DFT results

| compound | symmetry | system | theory | remark | result |
|---|---|---|---|---|---|
| SnGeSe4 | P21/c | +1.6% uniaxial strain along [010] | DFT (PBEsol) | - | energy relative to the unstrained cell 0.314 meV/atom; uniaxial stress, positive in tension 0.247 GPa |
| monoclinic SnGeTe₂ | C2/m, #12 | +1.5% (100) biaxial strain, out-of-plane dimension fixed | DFT (r2SCAN) | - | energy relative to the unstrained cell 3.392 meV/atom; mean in-plane stress, positive in tension 1.157 GPa |
| defect chalcopyrite HgGa2Se4 | I-4 | +1.5% uniaxial strain along [001] | CHGNet 0.3.0+D3(BJ) (machine-learned potential) | - | energy relative to the unstrained cell 0.372 meV/atom; uniaxial stress, positive in tension 0.322 GPa |
| Pb4Sn3Se7 | R-3m | +2% biaxial strain in the (0001) plane, other dimensions held | DFT (LDA) | - | energy relative to the unstrained cell 8.061 meV/atom; mean in-plane stress, positive in tension 2.371 GPa |
| Al4As3Sb | Pmm2 | -2.4% biaxial strain in the (100) plane | DFT (PBEsol) | - | energy relative to the unstrained cell 12.13 meV/atom; mean in-plane stress, positive in tension -3.342 GPa |
| monoclinic K₂Li₃GaO₄ | P2₁/c, #14 | (001) biaxial strain, ε = +1.6% | PET-OMat-S+D3(BJ) (machine-learned potential) | - | energy relative to the unstrained cell 2.227 meV/atom; mean in-plane stress, positive in tension 1.768 GPa |
| orthorhombic WRe₇ | Pmmm, #47 | uniaxial [100] strain of +3%, laterally clamped | EAM (force field) | - | energy relative to the unstrained cell 23.34 meV/atom; uniaxial stress, positive in tension 16.42 GPa |
| NbSi7C8 | P3m1 | -1.5% biaxial strain in the (0001) plane | PET-MAD-S 1.6 (machine-learned potential) | - | energy relative to the unstrained cell 7.787 meV/atom; mean in-plane stress, positive in tension -7.830 GPa |
| rhombohedral InGaO₃ | R32, #155 | [0001]–[11̄00] shear strain: +3% | DFT (PBE) | - | energy relative to the unstrained cell 1.901 meV/atom; shear stress 1.783 GPa |
| tetragonal SrSbP | P4/nmm, #129 | (001) biaxial strain, ε = +1.6% | PBE+D3 | - | energy relative to the unstrained cell 5.427 meV/atom; mean in-plane stress, positive in tension 1.751 GPa |
| rhombohedral ScInO₃ | R3c, #161 | (101̄0) biaxial strain, ε = -0.5% | MACE-MPA-0 (machine-learned potential) | - | energy relative to the unstrained cell 0.502 meV/atom; mean in-plane stress, positive in tension -1.282 GPa |
| rhombohedral In₂GaAlO₆ | R3, #146 | (112̄0) biaxial strain, ε = +0.75% | DFT (PBEsol) | - | energy relative to the unstrained cell 0.978 meV/atom; mean in-plane stress, positive in tension 2.191 GPa |
| trigonal Al₃P₂As | P3m1, #156 | +0.75% [0001] uniaxial strain | DFT (PBEsol) | - | energy relative to the unstrained cell 0.492 meV/atom; uniaxial stress, positive in tension 1.038 GPa |
| Ga6P4SbAs | Pm | -1.2% biaxial strain in the (001) plane | GFN1-xTB (tight binding) | - | energy relative to the unstrained cell 3.025 meV/atom; mean in-plane stress, positive in tension -1.740 GPa |
| Co4FePt3 | I4/mmm | +3% biaxial strain in the (001) plane | DFT (PBE) | doubtful | energy relative to the unstrained cell 16.97 meV/atom |
| cubic barium fluoride | - | +1.6% [111] uniaxial strain | DFT (PBE) | - | energy relative to the unstrained cell 0.955 meV/atom; uniaxial stress, positive in tension 0.960 GPa |